At the HISS level, a germanium dangling bond with two Si back-bonds and one Ge back-bond near the SiO2/Si0.5Ge0.5(001) interface, Si0.5Ge0.5 relaxed (0.5 Å into the Si0.5Ge0.5 from interface 2, total charge 0, reaction: Ge-H → H in one of that atom's back bonds) (remark: one path at one site in one model; the products have a lower arrangement; the same calculation in HSE06 missed its lab check) shows an activation energy of the reverse reaction of 0.10 eV and a reaction energy of 1.56 eV.
At the rev-vdW-DF2 level, MoO2I2 adsorbed on Mo(321) precovered with 5.4 I per nm² (1.11 nm² cell) (remark: this method missed its lab check on clean surfaces; the layer rearranges into a higher form than its reference, and a lower one may exist; it may split as it lands) shows an adsorption energy difference from the bare surface (positive if weaker) of 2.96 eV.
At the ωB97X-D3(BJ) level, the gas-phase silyl-transfer TS leading from the reactants MoF5 and SiH2Cl2 to the products Mo(SiHCl2)F4 and HF (doublet pathway) shows a d(H–F) of the forming bond of 1.21 Å and a Mayer's bond order for the nascent hydrogen-fluorine bond of 0.37.
According to DFT (r2SCAN), cleavage on the (111) plane of Cu3Pt (Pm-3m) (L12 structure, cut between atomic planes 2.13 Å apart, with Cu and Pt outermost on both sides) has an unrelaxed separation energy at an opening displacement of 1.4 Å of 2.447 J/m^2, an unrelaxed separation energy at an opening displacement of 1.9 Å of 2.840 J/m^2, an unrelaxed separation energy at an opening displacement of 2.6 Å of 3.092 J/m^2, an unrelaxed separation energy at an opening displacement of 3.6 Å of 3.200 J/m^2 and a rigid separation energy in the large-separation limit of 3.228 J/m^2.
According to RPBE on r2SCAN geometries, the recoil ejection of NH3 from the surface of GaN(0001) with three of every four top Ga atoms bonded to NH2 and the fourth to NH3 (COM kick to NH3 along the outward normal, 1 N-Ga bond to slab, group's N at depth 0.55 Å from topmost atom, A_cell = 1.05 nm², T = 0 K) (remark: not checked against measurements) has a rigid separation energy of neutral NH3 from the surface (no atoms relaxed) of 1.48 eV.
At the ωB97M-V/SMD//B3LYP-D4 level, the second reaction intermediate of aqueous-phase cleavage of Ga(OH)F(H2O)-OGa(OH)2(H2O), a Ga2O3 cluster model, at the Ga-O bond by H2O2 with its O-O bond preserved (3 further explicit waters, etchant at 1 mol/L, a path on which the metal first binds the new group; at this point: with the bond whole and a new group other than water on the metal) shows a Ga-O Wiberg bond order (bond to the leaving group) of 0.43, a charge of the central Ga in Knizia's intrinsic atomic orbital scheme of 1.33 e and an IAO-derived partial atomic charge on the O being displaced of -0.82 e.
According to LAK on r2SCAN geometries, a Ga atom (bonded to 4 O; 3.98 Å from the defect) at interstitial H (charge -1; as a hydroxyl; nearest metals Zn at 2.7 Å, Ga at 2.7 Å, Ga at 2.9 Å, In at 2.9 Å and Ga at 3.2 Å) in amorphous In-Ga-Zn oxide (In:Ga:Zn = 1:3:2) (remark: such values missed their lab check; a learned potential made the glass; metals trap two of the electrons, and in HSE06 such forms are almost never as stable as charge +1) has a NQCC C_Q for Ga-71 of -11.9 MHz.
According to r2SCAN+rVV10, the reaction Mg* + 2 F* + 2 NMe3(g) → Mg vacancy + MgF2(NMe3)2(g) at a top Mg atom (originally bonded to 5 F) on MgF2(110) (1.58 nm² cell) (remark: not checked against measurements) has an energy change of the overall reaction per etched atom of 3.63 eV.
At the ωB97X-D3(BJ) level, the gas-phase oxidative addition of HBr to Pt(CH2CHCH2)2 to form PtH(CH2CHCH2)2Br (remark: the path may end in a higher isomer of the product) shows a ΔS_rxn at 298 K and 1 bar of -145.3 J/(mol K) and a ZPE contribution to the enthalpy of reaction of 15.4 kJ mol⁻¹.
At the r2SCAN molecular dynamics level, one impact of a neutral 50 eV Ar atom on amorphous SiO2 with 2.1 OSiMe3 and 2.1 OH per nm² (incident along the normal, on a line that passes 1.65 Å from H 1.5 Å above the top and 0.92 Å from O 1.2 Å below the top, slab at 0 K, depths below the host's highest atom, negative above it) (remark: the total energy wasn't well conserved; one trajectory, not a mean; a learned potential made the glass) shows a ΔPE at 434.7 fs of 15.53 eV.
At the r2SCAN on r2SCAN+rVV10 geometries level, a surface Al atom (bonded to 6 Al, and to F of the adsorbate; 0.4 Å above the adsorbate-free surface's top heavy atom; one of 2 alike) beside reacted F2 (split into 2 × F (on Al)) on Al(111) (clean surface) (adsorption density 0.91 nm⁻²) (remark: other products may be lower) shows a ground-state Bader charge of Al of 1.02 e and an Al Bader charge (core-hole state, incl. hole charge) of -0.16 e.
According to hybrid DFT (HSE06), a vacancy of Ti in anatase TiO2 (I41/amd) (net spin 1 μB at charge -3 and 0 μB at charge -4) (remark: one charge is never the lowest (negative U); from an extrapolated curve; such barriers missed their lab check, and real ones can be far lower) has a Marcus-theory energy barrier to electron capture, initial charge -3 of 0.19 eV.
According to rev-vdW-DF2, the band of the antisymmetric C-H stretch of CH3 bonded to C (6 modes per cell) at the reacting site before the step O-SiH2(NHtBu)* + H2O → O-SiH2(OH)* + tBuNH2 (earlier: SiH2(NHtBu)2 binds at O-H and loses NHtBu as tBuNH2) on amorphous InGaZnO4 surface carrying 6.9 × 10¹⁴ OH/cm² (cell area 1.2 nm²) (remark: one small patch, and a learned potential made the glass) has a mean internuclear distance r of the bonds taking part in the stretch of 1.103 Å.
At the HSE06-D3(BJ)//r2SCAN+rVV10 with a CCSD(T) cluster correction level, the etch step (*Si)3Si(OH) + H2O(g) + NH3(g) → (*Si)2Si(OH)2 + *SiH + NH3(g) (H2O breaking the Si-Si back bond, with NH3 as the proton's relay) on Si(111):H (1 H per top Si) (1.15 nm² surface cell) (remark: r2SCAN+rVV10 missed its lab check on barriers; a higher saddle may lie on the way; the saddle covers only part of the step) shows a ΔE‡ relative to the adsorbed reactants of 2.40 eV, a barrier height relative to the separated reactants of 1.53 eV and an energy barrier for the back reaction from the adsorbed product complex of 1.82 eV.
At the DFT (r2SCAN) level, an O atom (bonded to 3 Ga; 2.06 Å from the defect) at interstitial H (charge +1; as a hydroxyl; nearest metals Ga at 2.4 Å, Ga at 2.4 Å, Ga at 2.8 Å, Ga at 3.0 Å and Ga at 3.3 Å) in non-crystalline Ga2O3 (remark: such values missed their lab check; a learned potential made the glass) shows a ¹⁷O C_Q of 5.45 MHz and an asymmetry η_Q of the quadrupole coupling tensor of 0.44.
According to r2SCAN+rVV10, the band of the antisymmetric B-H stretch of BH2 bonded to two Ge (one mode per cell) at the reacting site after the step B2H6(g) → BH3* + BH3(g) (at two bonded surface atoms (bare Ge and bare Ge)) on otherwise hydrogen-terminated Ge(110) surface (cell area 1.4 nm²) (remark: the product may have lower forms) has a harmonic frequency of 2653 cm-1, an anharmonic frequency (Morse estimate) of 2551 cm-1 and a harmonic band position after H → D exchange of 1988 cm-1.